Density, by material and method

Eu2GeSe4 (P21)
- calculated, r2SCAN+rVV10: 6.03 g/cm³
- calculated, DFT (r2SCAN): 5.87 g/cm³
- lab: 5.86 g/cm³ (α, monoclinic, powder, 296 K, calculated from X-ray cell)

chalcopyrite AgAlSe2
- calculated, DFT (r2SCAN): 4.94 g/cm³
- calculated, r2SCAN+rVV10: 5.01 g/cm³
- calculated, DFT-PBE: 4.81 g/cm³
- calculated, hybrid DFT (HSE06): 4.9 g/cm³
- calculated, DFT-PBEsol: 5.048 g/cm³
- lab: 5.07 g/cm³ (chalcopyrite, X-ray)

nickeline (NiAs)
- calculated, DFT (r2SCAN): 7.87 g/cm³
- calculated, r2SCAN+rVV10: 7.95 g/cm³
- calculated, r2SCAN-L: 7.69 g/cm³
- calculated, DFT-PBEsol: 7.989 g/cm³
- calculated, DFT-PBE: 7.627 g/cm³
- lab: 7.79 g/cm³ (nickeline)
- lab: 7.78 g/cm³ (nickeline, from specific gravity)

zinc-blende BeS (F-43m)
- calculated, DFT-PBEsol: 2.406 g/cm³
- calculated, hybrid DFT (HSE06): 2.38 g/cm³
- calculated, DFT-PBE: 2.352 g/cm³
- calculated, HSE06+D3: 2.47 g/cm³
- calculated, DFT (r2SCAN): 2.36 g/cm³
- lab: 2.36 g/cm³ (cubic, 298 K)
- lab: 2.37 g/cm³ (cubic, theoretical density)
- lab: 2.4 g/cm³ (298 K)

A15 Cr3Ge
- calculated, DFT-PBE: 7.89 g/cm³
- calculated, DFT (r2SCAN): 7.43 g/cm³
- calculated, DFT-PBEsol: 8.18 g/cm³
- lab: 7.28 g/cm³ (cubic)

CrB-type TaB
- calculated, DFT-PBE: 14.02 g/cm³
- calculated, r2SCAN+rVV10: 14.26 g/cm³
- calculated, DFT (r2SCAN): 14.18 g/cm³
- calculated, DFT-PBEsol: 14.34 g/cm³
- lab: 14.2 g/cm³ (orthorhombic, 298 K)

zeta phase FeZn13
- calculated, DFT-PBE: 7.345 g/cm³
- calculated, DFT (r2SCAN): 7.62 g/cm³
- calculated, DFT-PBEsol: 7.825 g/cm³
- lab: 7.18 g/cm³ (monoclinic)

SrB6 (Pm-3m)
- calculated, DFT-PBE: 3.42 g/cm³
- calculated, DFT (r2SCAN): 3.44 g/cm³
- calculated, DFT-PBEsol: 3.478 g/cm³
- lab: 3.44 g/cm³ (cubic, theoretical density)
- lab: 3.39 g/cm³ (288 K)
- lab: 3.42 g/cm³ (X-ray density)
- lab: 3.3 g/cm³

Cs2S2O8 (P21/c)
- calculated, DFT (r2SCAN): 3.45 g/cm³
- lab: 3.47 g/cm³ (monoclinic)

β-Ag8SnSe6
- calculated, DFT-PBE: 6.699 g/cm³
- calculated, DFT (r2SCAN): 6.94 g/cm³
- lab: 7.12 g/cm³ (theoretical density from X-ray cell)
- lab: 7.072 g/cm³ (orthorhombic, X-ray density)
- lab: 7.01 g/cm³ (298 K, directly measured, not X-ray)

Ca5Ga2As6 (Pbam)
- calculated, r2SCAN+rVV10: 4.28 g/cm³
- calculated, DFT (r2SCAN): 4.22 g/cm³
- calculated, hybrid DFT (HSE06): 4.2 g/cm³
- lab: 4.218 g/cm³ (orthorhombic, X-ray density)
- lab: 4.11 g/cm³ (orthorhombic, directly measured)

Aurivillius-phase SrBi4Ti4O15 (Cmc21)
- calculated, r2SCAN+rVV10: 7.48 g/cm³
- calculated, hybrid DFT (HSE06): 7.32 g/cm³
- calculated, DFT (r2SCAN): 7.34 g/cm³
- lab: 7.4456 g/cm³ (orthorhombic, four-layer bismuth layer structure, ceramic, X-ray density, X-ray diffraction)

hexagonal Na3P
- calculated, DFT-PBE: 1.75 g/cm³
- calculated, hybrid DFT (HSE06): 1.8 g/cm³
- calculated, HSEsol: 1.83 g/cm³
- calculated, LAK: 1.85 g/cm³
- calculated, DFT (r2SCAN): 1.8 g/cm³
- lab: 1.74 g/cm³ (hexagonal, calculated density)

Tl2O (R-3m)
- calculated, DFT (r2SCAN): 9.83 g/cm³
- calculated, optB86b-vdW: 10.13 g/cm³
- calculated, DFT-PBEsol: 10.46 g/cm³
- calculated, r2SCAN+D3(BJ): 10.27 g/cm³
- calculated, HSE06+D3: 10.86 g/cm³
- lab: 10.36 g/cm³ (rhombohedral)
- lab: 10.45 g/cm³

Ba3MnTa2O9 (P-3m1)
- calculated, DFT (r2SCAN): 7.68 g/cm³
- calculated, r2SCAN+U: 7.66 g/cm³
- lab: 7.709 g/cm³ (hexagonal perovskite, ceramic, X-ray density)

RDA (RbH2AsO4) (I-42d)
- calculated, DFT (r2SCAN): 3.35 g/cm³
- lab: 3.28 g/cm³ (single crystal)